Computed values

formula & space group & theory & result \\
\hline
ZnTeO4 & P2/c & DFT-r2SCAN & net magnetic moment μ 0.00 μB/atom \\
Ba4Bi2Se & I-42d & DFT-HSE06 & calculated bandgap energy 1.32 eV \\